DFT results

| Compound | Case | Functional | Remark | Result |
|---|---|---|---|---|
| Sb on Ta's site in amorphous Ta50C25N25 | mean over sites | DFT (r2SCAN) | not checked against measurements; a learned potential made the glass | E_sub (vs. bulk Sb and bulk Ta) 4.07 eV |
| uncoated RuO2(110) substrate | ordered monolayer of the thiol C4H10S (R-SH → RS* + H*, R = butyl, H* on a surface anion) | rev-vdW-DF2 | this kind of calculation missed its lab check; r2SCAN+rVV10's magnetism here may be an artefact; at one density or more, without spin, though the layer may be magnetic | optimal packing density among 2.55, 3.4 and 5.1 (lowest energy per molecule) 2.55 molecules/nm² |
| α-cristobalite SiO2(101) with 4.9 single silanols per nm² | band of the bend of OH bonded to Si (the highest in wavenumber of 4 such; one mode per cell) at the reacting site after the step O-H* + Si(nPr)(OMe)3 → O-Si(nPr)(OMe)2* + MeOH, 1.6 nm² cell | r2SCAN+rVV10 | not checked against measurements; the product may have lower forms | IR band intensity per simulation cell (electric field along the surface normal) 7.9 km/mol |
| Pb adatom on a free-standing 1T-SnS2 monolayer containing a single top-layer S vacancy | where it lands from above | r2SCAN+rVV10 | - | net Bader charge of Pb 0.79 e; Hirshfeld atomic spin moment, Pb 0.00 Bohr magnetons; total magnetization 0.0 Bohr magnetons; closest Pb–S distance 2.72 Å; closest Pb–Sn distance 2.92 Å |